When the etch step (*Si)3Si(OH) + HCl(g) → (*Si)2SiCl(OH) + *SiH (HCl breaking the Si-Si back bond) on Si(111) surface with each topmost Si atom capped by a single OH (cell area 1.15 nm²) is calculated with HSE06-D3(BJ)//r2SCAN+rVV10 (remark: r2SCAN+rVV10 missed its lab check on barriers; a higher saddle may lie on the way; a lower path may exist; the saddle covers only a later part of the step), the activation energy from the adsorbed state is 1.62 eV and the transition-state energy minus the sum of the isolated reactant energies is 1.09 eV.
When the H–C complex (H(i)–C(Si)) in zinc-blende CSi (3C polytype, charge 0, spin 1/2, about C3v symmetry, nucleus: Si with 4 C at 1.88 to 1.90 Å, 2.63 Å from the atom with the most spin, mean of 3 alike) is calculated with HSE (remark: the isotropic part lacks core polarization), the isotropic part of the ²⁹Si hyperfine tensor is -46.9 MHz and the ²⁹Si anisotropic HFCC A_aniso (A∥ = A_iso + 2A_aniso) is -2.93 MHz.
We ran rev-vdW-DF2 on the band of the symmetric C-H stretch of CH3 bonded to C (one mode per cell) at the reacting site before the step O-Ru(EtCp)* + N2H4 → O-Ru(NHNH2)* + EtCpH (earlier: Ru(EtCp)(dmpd) binds at O-H and loses dmpd as Hdmpd; dmpd = 2,4-dimethylpentadienyl) on α-cristobalite SiO2(101) with 4.9 single silanols per nm² (1.6 nm² cell) (remark: such values missed their lab check in r2SCAN+rVV10) and found that its harmonic frequency is 2941 cm-1.
When an unsupported w-GaN(0001) film (P6_3mc, 6 cation layers) (2×2 cell (35 Å²), adsorbed ion pairs at 2 per cell, Cl⁻ on the positive face, H⁺ on the negative face) is calculated with r2SCAN on r2SCAN+rVV10 geometries (remark: not checked against measurements; unsure, as the film's gap is nearly or fully closed in r2SCAN+rVV10; includes the effect of the field from its faces' net charge), the surface excess energy per unit area relative to the parent crystal and gaseous HCl at 0 K, averaged over both sides is 0.793 J/m^2, the excess energy over bulk wurtzite (space group P63mc) and isolated HCl at 0 K is 145.0 meV per cation and the reaction energy ΔE per +/− charge pair deposited on the surfaces of the adsorbate-free slab, with HCl as reactant (negative if downhill) is -5.489 eV.
We ran r²SCAN on the 10 O atoms (those within 4 Å of the defect) at interstitial H (charge -1; as H on metal; nearest metals Zn at 1.7 Å, Zn at 1.7 Å, Zn at 2.6 Å, In at 2.6 Å and In at 3.3 Å) in amorphous In-Zn oxide (In:Zn = 1:5) (remark: not checked against measurements; a learned potential made the glass; usually not the lowest form at this charge; without the cell's charged background, about 0.2 eV higher per unit of positive charge) and found that its site-averaged initial-state O 1s CLBE shift relative to the same sites without the defect is 0.16 eV.
We ran HSE06 on r2SCAN geometries on a Ga atom (neighbours O at 1.80, 1.83 and 1.90 Å; H at 1.67 Å; nearest metal Ga at 3.15 Å; 1.67 Å from the defect) at an O vacancy holding one H (charge 0; as H on metal; the missing O was bonded to 2 Ga and 1 Zn; nearest metals Ga at 2.0 Å, Zn at 2.0 Å, Ga at 2.1 Å, Ga at 3.4 Å and Zn at 3.9 Å) in amorphous mixed oxide of indium, gallium and zinc in the atomic proportions 1:3:2 (remark: a learned potential made the glass; this form is never the stable one in HSE06) and found that its s contribution to the local spin moment in the PAW sphere is 0.007 electrons, its p-projected spin density integrated over the atomic PAW sphere is 0.010 electrons and its d spin density integrated over the atom's PAW sphere is 0.003 electrons.
We ran HISS on interstitial O in amorphous InGaZnO4 of low density (4.75 g/cm³) (at a site where it rests at charge 0 as a peroxide ion, with O bonded to Ga at 1.90 Å, In at 2.28 Å, and O bonded to Zn at 2.15 Å, In at 2.25 Å, In at 2.26 Å) (remark: a learned potential made the glass; not checked against measurements, and a related check on crystals missed; one site in one model; includes a lasting rearrangement of the glass) and found that its E_c − ε(0/2−) is 1.59 eV.
We ran HSE06 on r2SCAN geometries on an O atom (neighbours Ga at 1.84 Å (which has 4 O), Ga at 1.94 Å (4 O), Zn at 2.08 Å (4 O); 2.67 Å from the defect) at an O vacancy holding two H (charge +1; as H2; the missing O was bonded to 2 Ga and 2 Zn; nearest metals Ga at 2.2 Å, Ga at 2.3 Å, Zn at 2.3 Å, Zn at 2.4 Å and Zn at 3.4 Å) in amorphous Ga-Zn-O with Ga:Zn = 2:1 (remark: not checked against measurements; a learned potential made the glass; this form is never the stable one in HSE06) and found that its isotropic component of the ¹⁷O hyperfine tensor is -70.3 MHz, its ¹⁷O hyperfine tensor eigenvalue closest to zero is -62.1 MHz, its intermediate-magnitude principal component of the oxygen-17 hyperfine interaction is -62.3 MHz and its principal ¹⁷O hyperfine coupling constant of largest magnitude is -86.3 MHz.
When an O atom (bonded to 1 In and 3 Zn; 2.05 Å from the defect) at an O vacancy (charge +2; the missing O was bonded to 5 Zn; nearest metals Zn at 2.0 Å, Zn at 2.1 Å, Zn at 2.1 Å, Zn at 2.5 Å and Zn at 2.5 Å) in amorphous In-Zn-O with In:Zn = 1:2 is calculated with r²SCAN (remark: not checked against measurements; a learned potential made the glass; includes a lasting rearrangement of the glass; without the cell's charged background, about 0.2 eV higher per unit of positive charge; with the core hole its sign may differ), the ΔE_B(O 1s, initial state) with respect to the pristine-film O average is 0.07 eV and the initial-state contribution to the O 1s binding energy shift, referenced to the same atom with no defect present is 0.27 eV.
We ran HSE on Sc incorporated on the Be sublattice in bromellite (BeO) (each chemical potential set to the energy per atom of the pure element) (remark: a hybrid suits this metal reservoir poorly; not checked against measurements) and found that its defect formation energy with E_F halfway between the VBM and CBM is 1.94 eV, its preferred defect charge q with the electron chemical potential at mid-gap is 1 e, its E_f(q = +1, E_F = E_VBM) is -2.84 eV, its E_f(q = 0, E_F = E_VBM) is 3.95 eV, its E_f(q = -1, E_F = E_VBM) is 12.49 eV and its E_f(q = -2, E_F = E_VBM) is 21.09 eV.
When the second transition state in the aqueous cleavage of the Ga-O bond of Ga(OH)2(H2O)-OGa(OH)2(H2O) (a cluster model of Ga2O3) by NH2OH (by its O) (3 further explicit waters, etchant at 1 mol/L, a path on which the metal first binds the new group; at this point: Ga-O breaks) is calculated with B3LYP-D4/C-PCM, the length of the Ga–O bond to the leaving group is 2.754 Å and the imaginary frequency magnitude is 102 cm-1.
When bulk diffusion of Ca in Rh is calculated with r²SCAN (remark: this method missed its lab check), the activation enthalpy of diffusion, including any defect formation enthalpy is 3.16 eV.
We ran HSE06 + one-dimensional multiphonon theory on F incorporated on the O sublattice in C-type O3Sc2 (N↑ − N↓ equivalent to 1 μB at q = 0 and 0 μB at q = -1) (remark: such values missed their lab check badly, and real capture can be far faster) and found that its direct non-radiative multiphonon capture cross-section for electrons at 300 K, defect initially in charge state 0 is 4.7e-17 cm², its direct non-radiative multiphonon capture cross-section for electrons at 150 K, defect initially in charge state 0 is 2.9e-17 cm², its direct non-radiative multiphonon capture cross-section for electrons at 450 K, defect initially in charge state 0 is 6.9e-17 cm², its nonradiative electron capture coefficient at 300 K, direct multiphonon emission, for a center initially in charge state 0 is 5.3e-10 cm³/s and its E_σ for electron capture near 300 K, initial charge state q = 0 is 0.03 eV.
When an extra Sn atom in amorphous TiB2 (relaxed from the largest voids, mean over sites) is calculated with r²SCAN (remark: a learned potential made the glass), the Bader effective charge of Sn at its stable site, positive for electron loss is 0.24 e, the volume enclosed by the zero-flux surfaces around Sn at its equilibrium site is 18.7 Å^3, the Sn magmom, relaxed site is 0 μ_B and the relaxed NN distance around Sn is 2.36 Å.
We ran r2SCAN + transition-state theory with a kT/h prefactor on dangling bond on a silicon atom with two nitrogen and one oxygen nearest neighbors, in the vicinity of the Si4O5N2/Si(001) interface (1.9 Å into the amorphous Si4O5N2 from interface 1, total charge 0, reaction: Si-F + H2O → Si-OH + HF) (remark: one path at one site in one model; not checked against measurements) and found that its decadic logarithm of the forward rate constant in 1/s, corrected for zero-point energy, at 125 °C is -10.8, its decadic logarithm of the forward rate constant in 1/s, corrected for zero-point energy, at 400 °C is -0.9, its log10(k_rev/s⁻¹) with zero-point energy correction at 125 °C is -7.4 and its log10(k_rev/s⁻¹) with zero-point energy correction at 400 °C is 1.1.
When interstitial H near the SiO2/Si0.5Ge0.5(001) interface, with Si0.5Ge0.5 strained to match Si (0.4 Å into the amorphous SiO2 from interface 2, bonded to 1 Si at charge +1, bonded to 1 Si at charge -1, Fermi level at the VBM of Si0.5Ge0.5, against H2 molecules) is calculated with r²SCAN (remark: one site in one model; not checked against measurements), the defect formation energy E_f for q = -1 is 1.44 eV.
When an O atom (neighbours Ga at 1.86 Å (which has 4 O), Zn at 1.95 Å (4 O), Zn at 1.95 Å (4 O)) in amorphous mixed oxide of indium, gallium and zinc in the atomic proportions 1:1:4 (defect-free quenched configuration #5, spectral broadening 1 eV, measured ZnO peak used as the energy calibration standard) is calculated with LAK with a full core hole on r2SCAN geometries (remark: such values missed their lab check; a learned potential made the glass), the onset energy of the oxygen K-edge NEXAFS spectrum at the 0.25 Mb level is 531.98 eV, the centre of gravity of the oxygen K-edge X-ray absorption spectrum over 528–548 eV is 538.42 eV, the location of the 1st of 2 maxima in the O K-edge absorption cross-section is 534.5 eV and the energy position of oxygen K-edge XANES peak 2 of 2 is 536.5 eV.
When Mg-doped SiGe (F-43m, 6.25% of Ge sites substituted, 1.5×10²¹ cm⁻³) (ordered alloy, periodic dopants in charge state q = 0, undoped lattice parameters from r2SCAN, w/o SOC) is calculated with LAK on r2SCAN geometries (remark: not checked against measurements), the depth of E_F below the valence-band edge for rigid undoped-host bands with the same hole count is 0.660 eV and the DOS(E_F) of the pristine host under equivalent rigid-band hole doping is 7.8e+21 per eV per cm³.
When chlorine grain boundary diffusion in fcc copper at the Σ9 (114)[1-10] symmetric tilt GB is calculated with RPBE (remark: the same calculation in r2SCAN missed its lab check), the E_m(Cl_Cu–V_Cu) along [1-10] is 0.72 eV, the E_m(Cl_Cu–V_Cu) along [22-1] is 1.04 eV and the Cl interstitial(cy) migration barrier along [1-10] is 0.65 eV.
We ran r2SCAN on r2SCAN+rVV10 geometries on a C atom (bonded to H, 2 C and Ru; one of 7 alike) of intact adsorbed Ru(EtCp)2 on surface-fluorinated monoclinic HfO2(001) bearing 7.6 bridging fluorine atoms per square nanometer (adsorption density 0.95 nm⁻²) (remark: one of several forms of this termination; the surface is metastable, as it has a lower form) and found that its initial-state Bader charge of C (no core hole) is -0.04 e, its q_Bader(C) with the core hole (hole charge included) is -1.24 e, its gain in QTAIM electron population of the adsorbate due to the core hole (exaggerates the charge transfer) is 0.07 and its spread of initial-state C 1s binding-energy shifts over like sites (maximum minus minimum) is 0.24 eV.
When Al-doped ZnTe (F-43m, 6.25% of Zn sites substituted, 1.1×10²¹ cm⁻³) (periodic dopants (q = 0), undoped r2SCAN+rVV10 cell) is calculated with r²SCAN (remark: not checked against measurements), the shift of the Fermi level relative to the conduction band edge due to spin-orbit coupling (rigid-band undoped host, same electron count) is -0.004 eV.
When the aqueous acid–base equilibrium [Ge(C2H3O2)(C2H4O2)(OH)3] ⇌ H⁺ + [Ge(C2H3O2)2(OH)3]⁻ (ligand, in any protonation state: acetate) is calculated with PBE0-D3(BJ)/SMD//B3LYP-D4 with 12 explicit outer waters (remark: the same calculation in ωB97M-V/SMD missed its lab check; the method's mean absolute error on like measurements is 2.2 log units), the pKa (25 °C) is 0.5.
We ran HISS on the vacancy–B complex (V(N)–B(Si)) in beta-N4Si3 (P63/m) (N site in a shell of 3 Si, mean radius 1.73 Å, charge states -1 and -2 with net moments of 1 μB and 0 μB respectively) (remark: one charge is never the lowest (negative U); the pair isn't bound at some charges) and found that its mass-weighted displacement ΔQ between charge states -1 and -2 is 5.82 amu^½ Å and its maximum ionic displacement between the -1 and -2 charge states is 0.85 Å.
We ran TASK on r2SCAN geometries on SrTiO3 in the cubic Pm-3m structure with 3.7% of the Ti atoms replaced by Zr (6.2×10²⁰ cm⁻³) (non-SOC calculation, ordered array of neutral impurities, host at its undoped r2SCAN lattice constants) (remark: not checked against measurements; forms that distort the whole host were lower) and found that its doping-induced valence band edge shift (aligned at the host cores) is -0.015 eV, its retained spectral weight at the valence band maximum (VBM) is 100 %, its Zr share of the VB edge is 0.0 %, its energy shift of the bottom of the conduction band on doping, with the cores of the host atoms lined up is 0.022 eV, its CBM spectral weight is 88 % and its CBM weight on Zr is 0.2 %.